Q: What does PBEsol give for wurtzite GaN with Zn on 8.33% of the cation sites and Sn on 8.33% of the cation sites (stress-free, one quasi-random Ga40Zn4Sn4N48 cell, single domain) (remark: not checked against measurements)?
A: The elastic constant C11 is 321 GPa, the elastic constant C12 is 124 GPa, the elastic constant C13 is 93 GPa, the elastic constant C33 is 347 GPa and the elastic constant C44 is 83 GPa.

Task: estimate the r2SCAN+rVV10 result for wurtzite GaN containing 20.8 at.% boron relative to total cations (σ = 0, monodomain, single SQS configuration, Ga38B10N48) (remark: not checked against measurements).
Answer: elastic constant C11 420 GPa, elastic constant C12 145 GPa, elastic constant C13 100 GPa, elastic constant C33 416 GPa and elastic constant C44 109 GPa

Q: What does r2SCAN give for wurtzite AlN co-doped with Zn (16.7% of cation sites) and Si (16.7% of cation sites) (σ = 0, monodomain, single SQS configuration, Al32Zn8Si8N48) (remark: not checked against measurements)?
A: The elastic constant C11 is 384 GPa, the elastic constant C12 is 134 GPa, the elastic constant C13 is 104 GPa, the elastic constant C33 is 387 GPa and the elastic constant C44 is 111 GPa.

Q: What does PBEsol give for wurtzite GaN containing 58.3 at.% scandium relative to total cations (σ = 0, monodomain, single SQS configuration, Sc28Ga20N48) (remark: not checked against measurements)?
A: The elastic constant C11 is 254 GPa, the elastic constant C12 is 163 GPa, the elastic constant C13 is 127 GPa, the elastic constant C33 is 109 GPa and the elastic constant C44 is 97 GPa.

Q: What does r2SCAN+rVV10 give for polar orthorhombic (Pca21) HfO2 with Ti on 6.25% of the cation sites ((001) layer strained biaxially by -3%, random alloy modelled by a single Hf30Ti2O64 SQS, no domain walls, long axis as 1 and polarization direction as 3, fluorite taken as the nonpolar reference) (remark: not checked against measurements)?
A: The elastic constant C11 is 510 GPa, the elastic constant C22 is 423 GPa, the elastic constant C33 is 450 GPa, the elastic constant C23 is 169 GPa, the elastic constant C13 is 156 GPa and the elastic constant C12 is 229 GPa.

Q: What does LDA give for wurtzite ZnO co-doped with Li (8.33% of cation sites) and In (8.33% of cation sites) (σ = 0, monodomain, single SQS configuration, Zn40Li4In4O48) (remark: not checked against measurements; the gap is narrow, which makes responses unsure)?
A: The elastic constant C11 is 196 GPa, the elastic constant C12 is 121 GPa, the elastic constant C13 is 103 GPa, the elastic constant C33 is 180 GPa and the elastic constant C44 is 35 GPa.

Q: What does PBEsol give for polar o-Hf0.25Zr0.75O2 with 3.12% of the cations replaced by Sr and 1.56% of the O sites left vacant as compensation (stress-free, one Zr24Hf7SrO63 SQS, monodomain, 1 = long axis, 3 = polarization direction with fluorite as the nonpolar reference) (remark: not checked against measurements)?
A: The elastic constant C11 is 354 GPa, the elastic constant C22 is 357 GPa, the elastic constant C33 is 353 GPa, the elastic constant C23 is 120 GPa, the elastic constant C13 is 112 GPa and the elastic constant C12 is 140 GPa.

Q: What does HSE06 give for wurtzite Al0.75Sc0.25N co-doped with Zn (4.17% of cation sites) and Si (4.17% of cation sites) (σ = 0, monodomain, single SQS configuration, Al32Sc12Si2Zn2N48) (remark: not checked against measurements)?
A: The elastic constant C11 is 329 GPa, the elastic constant C12 is 146 GPa, the elastic constant C13 is 128 GPa, the elastic constant C33 is 249 GPa and the elastic constant C44 is 104 GPa.